| Compound | Space group | Case | Method | Remark | Result | experiment |
|---|---|---|---|---|---|---|
| Sn2CSiO8 | C2 | - | PBEsol+D3(BJ) | - | electron band mass 0.62 m_e | - |
| SnHfZn2O6 | R3 | - | SevenNet-l3i5+D3(BJ) (machine-learned potential) | - | frequency of the lowest Γ-point optical mode (negative values denote imaginary frequencies) 79.66 cm^-1 | - |
| GeSi2 | C2/m | uniaxial strain ε = -1.5% along [100] | HSE06@PBE | - | theoretical electronic band gap 0.87 eV | - |
| 4H-germanium | - | - | DFT-LDA | without LO-TO splitting | maximum zone-center phonon frequency (no LO-TO splitting) 296 cm^-1 | Ge (diamond type, Fd-3m): highest zone-centre phonon 301 cm⁻¹ (Raman scattering) |